At the r²SCAN level, the (11-1) facet of In₃AsS₃ (Cm) shows an E_surf of 0.51 J m⁻².

At the r²SCAN level, the (001) facet of SrCaYBiO₆ (P-1) shows an E_surf of 1.11 J m⁻².

According to r²SCAN, the (10-1) facet of Pb₁₅Tm₈GeSb₈O₄₈ (P1) has an E_surf of 0.80 J m⁻².

According to r²SCAN, the (101) facet of Ag₈Zn₃CoSc₄F₂₈ (P-1) has an E_surf of 0.48 J m⁻².